We ran r2SCAN shifted to the HSE06 gap on Ag3O4V (Pmn2_1) and found that its calculated onset above band gap is 0.62 eV, its onset of direct absorption at 10 per μm is 3.75 eV, its direct absorption at 589 nm is 0.00 per μm and its efficiency of an ideal solar cell 0.5 μm thick by direct absorption is 6.6 %.

When Al7AuSr2 (P4mm) is calculated with r²SCAN, the states at Fermi level with spin-orbit coupling is 0.25 per eV per atom.

We ran r²SCAN on Ge4Ir2La (Pnma) and found that its electrons per atom (filled shells, Ge 4s) is 1.4, its band centre from the Fermi level (filled shells, Ge 4s) is -8.83 eV, its electrons per atom (filled shells, Ge 4p) is 2.5 and its band centre from the Fermi level (filled shells, Ge 4p) is -3.74 eV.

When C10H7N5O2 (Cc) is calculated with r2SCAN+rVV10, the mean Bader charge (C) is 0.32 e, the mean Bader charge (H) is 0.23 e, the mean Bader charge (O) is -0.50 e and the mean Bader charge (N) is -0.76 e.